{"formula": "(110)-oriented Ru2Y3Zn surface", "sg": "P4/mmm", "case": "4.8-Å-thick slab", "xc": "PBEsol", "workfunction [eV]": 3.3}
{"formula": "Ir2Rh7", "sg": "P-31m", "case": "(11-20) surface, 4.6 Å film", "xc": "PBEsol", "workfunction [eV]": 5.2}
{"formula": "(100)-oriented AuCu3 surface", "sg": "I4/mmm", "case": "5.6-Å-thick slab", "xc": "PBEsol", "workfunction [eV]": 4.9}
{"formula": "HfS2Se2V", "sg": "Pm", "case": "atomically thin sheet, 2 monolayers", "xc": "LDA", "remark": "doubtful", "workfunction [eV]": 5.9}